Computed values

With N12, we obtain for Rb2Ag2SeTe (P-6m2) a G_Hill of 14.23 GPa, a polycrystalline Young's modulus (Hill) of 35.92 GPa, an elastic modulus C11 of 65.28 GPa, an elastic modulus C12 of 30.78 GPa, an elastic modulus C13 of 9.21 GPa and an elastic modulus C33 of 27.68 GPa.